Computed values

crystal; space group; case; functional; remark; relaxation energy (charge -1, from the geometry of charge -2) [eV]; Huang Rhys factor (charge -1, from the geometry of charge -2); effective phonon energy (charge -1, along the -1/-2 configuration coordinate) [meV]; relaxation energy (charge -2, from the geometry of charge -1) [eV]; Huang Rhys factor (charge -2, from the geometry of charge -1); effective phonon energy (charge -2, along the -1/-2 configuration coordinate) [meV]
monoclinic HfO2; P21/c; Rh on Hf's site, net spin 0 μB at charge -1 and 1 μB at charge -2; r2SCAN; such values missed their lab check; 1.34; 33; 36; 1.10; 32; 29